ScGaO3 (space group Cm)
functional: HSE06
theoretical smallest direct gap: 4.703 eV

monoclinic Ga5AlP5As (space group Cm), under 1 GPa pressure
functional: LDA
theoretical smallest direct gap: 0.902 eV